Calculated properties

With r2SCAN+rVV10, we obtain for Ba2NSnSr (Imma) a mass density of 5.20 g/cm³, a cohesive energy of 3.68 eV/atom and a total DOS at the Fermi energy of 0.719 per eV per atom.

With r2SCAN, we obtain for Nb5Ni2Os11 (Cmmm) a mass density of 16.85 g/cm³, a cohesive energy of 7.40 eV/atom and a total DOS at the Fermi energy of 0.85 per eV per atom.

With r2SCAN+D4, we obtain for (SOCl2)2(Cl2) (P21/c) a mass density of 1.96 g/cm³ and an energy relative to competing phases of 15 meV atom⁻¹.

With r2SCAN+rVV10, we obtain for AgAsPtS2 (Cmc2_1) a mass density of 7.67 g/cm³, an energy relative to competing phases of -7 meV atom⁻¹ and a cohesive energy of 4.07 eV/atom.